{"formula": "Nb2NH", "sg": "P3m1", "xc": "DFT-r2SCAN", "ρ [g/cc]": 7.71, "formation energy with respect to competing phases [meV/atom]": 130, "cohesive energy (E_coh) [eV atom⁻¹]": 5.70, "electronic density of states at the Fermi level N(E_F) [per eV per atom]": 0.48}
{"formula": "FeIr", "sg": "Pm-3m", "xc": "DFT-PBE", "ρ [g/cc]": 15.28, "formation energy with respect to competing phases [meV/atom]": 62, "cohesive energy (E_coh) [eV atom⁻¹]": 6.16, "electronic density of states at the Fermi level N(E_F) [per eV per atom]": 0.32}
{"formula": "ordered Cs0.5Na0.5F", "sg": "P4/nmm", "xc": "DD-r2SCANH with spin-orbit coupling", "calculated E_gap [eV]": 11.0}
{"formula": "Li2NiGe", "sg": "P63/mmc", "xc": "DFT-r2SCAN", "ρ [g/cc]": 4.09, "formation energy with respect to competing phases [meV/atom]": 115, "cohesive energy (E_coh) [eV atom⁻¹]": 3.18, "electronic density of states at the Fermi level N(E_F) [per eV per atom]": 0.58}
{"formula": "PaSbTe", "sg": "P4/nmm", "xc": "r2SCAN+rVV10", "net magnetization [μB/atom]": 0.0}
{"formula": "Ra2YInO5", "sg": "P21/m", "xc": "DFT-HSE06", "calculated smallest direct gap [eV]": 3.48}
{"formula": "ordered Rb0.4Na0.6N3", "sg": "C2/m", "xc": "DFT-r2SCAN", "formation energy [eV atom⁻¹]": -0.1}
{"formula": "ZrS2Cl2", "sg": "C2/m", "xc": "DFT-PBE", "calculated E_gap [eV]": 1.5}